Calculated properties

| crystal | space group | system | theory | remark | result |
|---|---|---|---|---|---|
| ScAlB2N4 | P1 | P1 order with 56% unlike pairs | optB86b-vdW | doubtful: it includes the strain energy of another functional's geometry | energy relative to the Pm order -239.8 meV/atom |
| Ni$_2$FeMn | Cmmm | +2.4% biaxial strain in the (100) plane, other dimensions held | PBEsol | - | mean distance to the nearest neighbour 2.471 Å; shortest distance from Mn to its first shell of neighbours 2.471 Å; longest distance from Mn to its first shell of neighbours 2.533 Å |
| ordered InAs$_{0.25}$Sb$_{0.75}$ | P$\bar{4}$m2 | - | SevenNet-l3i5 (machine-learned potential) | - | formation energy -0.14 eV per atom |
| NiCoSi$_2$ | P4/mmm | - | PBE | - | volume 11.0 Å³ per atom |
| CdBe4Au3 | R3 | - | MACE-MPA-0 (machine-learned potential) | without LO-TO splitting | highest zone-center phonon frequency 392 cm⁻¹ |
| MoW$_2$Si$_6$ | C222 | +0.75% biaxial strain in the (001) plane | MACE-MPA-0 (machine-learned potential) | - | energy relative to the unstrained cell 2.421 meV/atom; mean in-plane stress, positive in tension 3.775 GPa |
| SrAl4 | I4/mmm | -0.8% biaxial strain in the (100) plane | PBEsol | without LO-TO splitting | highest zone-center phonon frequency 380 cm⁻¹ |
| Ba3SrSn4O12 | Pmm2 | -1.2% uniaxial strain along [100] | rigid-ion Morse (force field) | doubtful | energy relative to the unstrained cell 1.492 meV/atom; uniaxial stress, positive in tension -2.881 GPa |
| AuCl | - | atomically thin sheet | SCAN | doubtful | hole mass (harmonic mean over directions) 0.504 m_e |
| TaVSiN | R3m | at 1.5 GPa | PET-MAD-S 1.6 (machine-learned potential) | doubtful: it relaxed to a cell whose proportions differ from the given one's by over 8% | volume 11.9 Å³ per atom |
| TiN | - | on the lattice of HfN | r2SCAN | - | density of states within about 0.2 eV of the Fermi level 0.556 states/eV per atom; mean Fermi velocity 5.720 10⁵ m/s |
| KS | P$\bar{6}$2m | - | GLLB-SC | - | computed band gap 3.27 eV |